Ni2GeSi (Pmn21), (100) surface, 6.7 Å film | LDA | electronic DOS in a window of about ±0.2 eV centered on the Fermi energy: 0.435 states/eV per atom
Sn4Cu (Ccce, orthorhombic), (110) surface, film 11.1 angstroms in thickness | GGA-PBEsol | electronic DOS in a window of about ±0.2 eV centered on the Fermi energy: 0.466 states/eV per atom
CuSe2 (Pnnm), (010) surface, 9.2 Å film | r²SCAN | electronic DOS in a window of about ±0.2 eV centered on the Fermi energy: 0.472 states/eV per atom
Al4CuRu (I422, tetragonal), (100) surface, film 5.9 angstroms in thickness | GGA-PBEsol | electronic DOS in a window of about ±0.2 eV centered on the Fermi energy: 0.716 states/eV per atom
Cu2NiSn (Cmcm), (001) surface, 4.3 Å film | AM05 (remark: doubtful) | electronic DOS in a window of about ±0.2 eV centered on the Fermi energy: 0.633 states/eV per atom
theta-TaN (P-6m2), (11-20) surface, 7.4 Å film | GGA-PBE | electronic DOS in a window of about ±0.2 eV centered on the Fermi energy: 0.542 states/eV per atom
FeNi3, (111) surface slab, with a thickness of about 8 Å | GGA-PBE | electronic DOS in a window of about ±0.2 eV centered on the Fermi energy: 0.827 states/eV per atom | max. atomic spin moment m_s: 2.912 Bohr magnetons
tungsten (W) (Im-3m, cubic) | GGA-PBE | electronic DOS in a window of about ±0.2 eV centered on the Fermi energy: 0.448 states/eV per atom | mean Fermi speed: 8.022 10⁵ m/s
FeCo2 (Cmcm), (001) surface, 6.1 Å film | GGA-PBEsol | electronic DOS in a window of about ±0.2 eV centered on the Fermi energy: 1.156 states/eV per atom | spin polarisation in the vicinity of the Fermi level: -66.61 % | max. atomic spin moment m_s: 2.666 Bohr magnetons
Al2NiRh (P4/mmm, tetragonal) | revPBE | electronic DOS in a window of about ±0.2 eV centered on the Fermi energy: 0.442 states/eV per atom | mean Fermi speed: 4.447 10⁵ m/s
GaLaSb2 (C2221, orthorhombic), (110) surface, film 4.3 angstroms in thickness | r²SCAN (remark: doubtful) | electronic DOS in a window of about ±0.2 eV centered on the Fermi energy: 0.559 states/eV per atom
Li3Ag (Fm-3m), (110) surface, 9.1 Å film | AM05 (remark: doubtful) | electronic DOS in a window of about ±0.2 eV centered on the Fermi energy: 0.378 states/eV per atom